First-principles data

Formula; Space group; Case; Theory; Substitution energy [eV]
ScZrS; P4/nmm; In substituting for Sc, 1 in 8; HSE06 hybrid DFT; 2.2